Computed values

At the r2SCAN level, the Mössbauer signal from 237Np nuclei in Li2UNpN4 (lithium uranium neptunium nitride) (I-4m2) shows a Np IS vs. NpAl2 of -18 mm/s.
According to r2SCAN, the Mössbauer signal from 237Np nuclei in Ba2PbNpO6 (barium lead neptunium oxide) (C2/m) has a Np IS vs. NpAl2 of -60 mm/s.
According to r2SCAN, the Mössbauer signal from 237Np nuclei in NpTeO6 (R-3) has a Np IS vs. NpAl2 of -60 mm/s.
At the r2SCAN level, the Mössbauer signal from 237Np nuclei in Na5NpS5 (sodium neptunium sulfide) (C2/m) shows a Np IS vs. NpAl2 of -19 mm/s.